formula; case; functional; remark; result
an O vacancy near the interface of amorphous SiO2 on monolayer MoS2; 5.5 Å into the amorphous SiO2 from interface 2, at a site bonded to 2 Si; HSE06+D3(BJ); "one site in one model; a metastable level; not converged with the cell's size; this method missed its lab check"; "trap energy above the valence band of 1L MoS2, +2/+1 transition 0.00 eV; (+2/+1) thermodynamic charge transition level referenced to the conduction-band minimum of monolayer MoS2, positive downward 2.12 eV; E(+2/+1) − E_V, with E_V of amorphous SiO2 2.74 eV; E_c − E(+2/+1), amorphous SiO2 4.73 eV"
S at the O site near the interface of a-HfO2 on ML MoS2; 5.5 Å from interface 2 in a-HfO2, coordinated by 3 Hf; HISS; "one site in one model; a metastable level in HSE06; not converged with the cell's size; its depth differs with its charge; the same calculation in HSE06 missed its lab check"; "trap energy above the valence band of 1L MoS2, +4/+3 transition 2.09 eV; trap energy above the valence band of 1L MoS2, +3/+2 transition 0.85 eV"
Mo on Al's site near the interface of amorphous Al2O3 on monolayer MoS2; 2.3 Å into the amorphous Al2O3 from interface 1, at a site bonded to 4 O; TASK; "one site in one model; one charge is only metastable; the same calculation in HSE06 missed its lab check"; trap energy above the valence band of 1L MoS2, +1/0 transition 2.14 eV
an N vacancy with added F near the interface of h-BN on monolayer MoS2; 1.8 Å into the h-BN from interface 1; HISS; "one site in one model; a metastable level in HSE06; includes a wider rearrangement of the stack; its depth differs with its charge; the same calculation in HSE06 missed its lab check"; trap energy above the valence band of 1L MoS2, +1/0 transition 0.97 eV